[r2SCAN+rVV10] AgMgGaTe3 (Cm): crystallographic density Dx = 5.16 g/cm³, energy relative to competing phases = 30 meV atom⁻¹, crystal binding energy relative to isolated atoms = 3.08 eV atom⁻¹
[r2SCAN with independent particles and HSE06's gap, at 589 nm] BaTiOF4 (Pbcm), gap: HSE06, wavelength: 589, thickness: 500: n at 589 nm (for ħω < direct Eg) = 1.74, double refraction at 589 nm (if that is longer than the direct-gap wavelength) = 0.124
[r2SCAN] MoFeSi (Pnma): V/N = 13.1 Å³/atom
[r2SCAN] Zr2ZnAs (P2_1/m): calculated VBM–CBM gap = 0.00 eV
[r2SCAN] ScB3O6 (Ibam), (031) surface: E_surf = 0.75 J/m²
[r2SCAN+rVV10 with independent particles and HSE06's gap, at long wavelengths] ordered GeTe0.25S0.75 (P-1), gap: HSE06, wavelength: 589, thickness: 500: long-wavelength refractive index (IPA) = 3.591, Δn(ω→0) in the IPA = 0.174
[r2SCAN] VMo4Si3 (I4/mcm): crystallographic density Dx = 7.76 g/cm³, energy relative to competing phases = -25 meV atom⁻¹, crystal binding energy relative to isolated atoms = 5.63 eV atom⁻¹, N(EF) = 0.54 per eV per atom
[AMSET (on r2SCAN's bands)] defect chalcopyrite HgIn2Te4, wavelength: 670, thickness: 2500, diameter: 30, bias: 5, gap: HSE06, bands: semilocal, shift: 0.8 (remark: with an input set by hand): electron mobility (μe) in the PD = 588.5 cm²/(V s), μp in the photodiode = 94.4 cm²/(V s)
[r2SCAN] ScVB4 (P6/mmm), (0001) facet: E_surf = 3.51 J/m²
[r2SCAN+DMFT at 600 K with a fixed double counting] MnNiSb2 (P-3m1): relative change in resistivity for a tenfold reduction in the assumed scattering rate = 17 %, thermoelectric power factor S²σ of the paramagnetic phase at 600 K from DMFT = 1.0 μW/(cm K²), paramagnetic DMFT electronic thermal conductivity at 600 K = 14.9 W m-1 K-1
[r2SCAN] Er4PtCd (F-43m) (remark: 4f moments left out): magnetic moment = 0.00 Bohr magnetons per atom
[r2SCAN] Nb4NiSi (P4/mcc), (221) facet, treated as non-magnetic: E_surf = 2.67 J/m²
[r2SCAN] TaCuAl (Amm2), (113) surface: E_surf = 2.51 J/m²
[r2SCAN] Mo9NiSi6 (I-42m): V/N = 13.9 Å³/atom
[phonons alone in r2SCAN, at 300 K] Sr2Au6Ge3 (R-3c): electron MFP at 300 K from r²SCAN = 2.6 nm
[r2SCAN] Ge3Te4 (R-3m), (01-15) facet: E_surf = 0.17 J/m²
[r2SCAN] V4AlSn (P3m1): crystallographic density Dx = 6.20 g/cm³, energy relative to competing phases = 92 meV atom⁻¹, crystal binding energy relative to isolated atoms = 4.39 eV atom⁻¹, N(EF) = 0.65 per eV per atom
[derived from perturbation theory for the dielectric response (r2SCAN)] InSe2 (C2/m): highest principal index of refraction = 3.14, average Born effective charge of In = 3.31 e
[r2SCAN+rVV10] BiSc(BO3)2 (R-3): shear modulus G = 64 GPa, E = 169 GPa
[HSE06] Bi2MoO6 (Aea2): static dielectric constant = 36.3
[r2SCAN] Mn3Ga2Al2 (C2/m): shear modulus G = 71 GPa, E = 172 GPa
[r2SCAN] copper metaphosphate (CuP2O6) (C2/c), (100) facet: E_surf = 0.68 J/m²
[r2SCAN] BaCu2GeS4 (P3_121): magnetic moment = 0.00 Bohr magnetons per atom
[r2SCAN] δ′-niobium nitride (P6_3/mmc): width of the energy window where the principal components of Re ε differ in sign = 0.16 eV, CIELAB chroma = 4, lightness L* = 73, colour coordinate a* = 2, b* color value (+ yellow, − blue) = -4, plasma energy (minimum over polarisation directions) = 2.91 eV
[r2SCAN, with independent particles] NiPdSn4 (P4/mmm): imaginary refractive index k of the film at 193 nm = 2.10, refractive index n of the film at 193 nm = 0.93, thickness giving an optical density (OD) of 3 at a wavelength of 193 nm = 54 nm
[r2SCAN+U] natrochalcite-type NaNi2H3S2O10 (remark: the magnetic order is undecided): maximum local magnetic moment = 1.71 μ_B, saturation magnetic polarisation Js = 0.26 T, FM stabilisation energy against the most favourable competing order = 0.0 meV per magnetic atom
[r2SCAN] Tl2Te3O7 (P-1), (1-11) surface: E_surf = 0.19 J/m²
[r2SCAN] LaCoAl4 (Pmma): magnetic moment = 0.00 Bohr magnetons per atom
[r2SCAN, from the optical spectrum] Nb4GeC2 (Cmcm): free-carrier plasma frequency ωp = 3.23 eV
[r2SCAN] apatite-type strontium chlorovanadate: κ_lat along the a axis at 300 K from the phonon Boltzmann equation in r2SCAN = 0.93 W m-1 K-1, lattice contribution to the thermal conductivity along b at 300 K (Boltzmann transport, r2SCAN meta-GGA) = 0.93 W m-1 K-1, κph ∥ c (300 K, BTE, r2SCAN) = 1.15 W m-1 K-1, MFP below which phonons contribute 50% of κ_lat at 300 K (r²SCAN, BTE) = 9.6 nm, direction-averaged phonon thermal conductivity of the isotopically pure crystal at 300 K from the Boltzmann transport equation with r2SCAN = 1.01 W m-1 K-1, relative weight of four-phonon processes in the scattering of heat-conducting phonons at 300 K (r2SCAN Boltzmann transport) = 22.5 %
[r2SCAN] Zn2SiTe4 (I-4): crystallographic density Dx = 5.34 g/cm³, energy relative to competing phases = 23 meV atom⁻¹, crystal binding energy relative to isolated atoms = 2.73 eV atom⁻¹
[r2SCAN+rVV10] TiTaMo (I4mm): calculated VBM–CBM gap = 0.00 eV